DFT results

orthorhombic VSnSb (Fddd, orthorhombic)
functional: r2SCAN meta-GGA
magnetization M: 0.00 Bohr magnetons per atom

monoclinic CrSiO2 (P2/c, monoclinic)
functional: r2SCAN+U
remark: metallic, and in good metals electrons carry most of the heat
bulk-to-shear modulus ratio: 1.68
longitudinal speed of sound: 7.92 km s⁻¹
transverse elastic wave velocity v_t: 4.56 km s⁻¹
mean sound velocity v_m: 5.07 km s⁻¹
characteristic Debye temperature Θ: 685 K
minimum lattice thermal conductivity: 2.0 W/(m·K)